Calculated properties

Within evGW0@r2SCAN, palladium substituting for silicon (Pd_Si) in orthorhombic silicon diselenide (1 in 16) is found to have a theoretical occupied-unoccupied gap of 2.057 eV.
Within r²SCAN, mercury substituting for cadmium (Hg_Cd) in ordered RbCd0.5Zn0.5F3 (Fm-3m) (1 in 4) is found to have a lattice parameter along the a axis of 8.555 angstrom, an average distance from the impurity site to the 6 nearest atoms of 2.281 angstrom and a change in average atomic volume of 1.069 %.
Within HISS+SOC, titanium substituting for hafnium (Ti_Hf) in HfFe4Ge6 (I-42m) (1 in 4) is found to have a theoretical maximum gap around the Fermi energy of 0.829 eV and a theoretical occupied-unoccupied gap of 0.829 eV.
Within HSE, iodine substituting for bromine (I_Br) (next to 2 Th) in a sheet of SrThBr6 (1 in 24) is found to have a lattice parameter along the a axis of 4.405 angstrom, a unit-cell parameter b of 9.308 angstrom, a thickness d from the bottommost to the topmost atom of 9.933 angstrom, an average distance from the impurity site to the 2 nearest atoms of 3.203 angstrom and a ΔA_atom/A_atom of 0.800 %.
Within HSE, Cd2HgTe3 (P3m1) is found to have a theoretical maximum gap around the Fermi energy of 0.771 eV and a theoretical occupied-unoccupied gap of 0.771 eV.
Neutral antimony on the gold site (Sb_Au) in AuSn2Sb (R-3m) (28-atom cell, from the pure elements) was studied in GGA-PBEsol (remark: doubtful), where its defect formation energy equals 0.31 eV.
Within optB88-vdW, V4N2PAs (11-20) (P-6m2) (7.5 Å film) is found to have a D(E) averaged from about 0.2 eV below to about 0.2 eV above EF of 0.727 states/eV per atom.
Pb2CdSSe2 (100) (Imm2) (10.3 Å film) was studied in DFT-LDA, where its E_vac − EF equals 4.63 eV.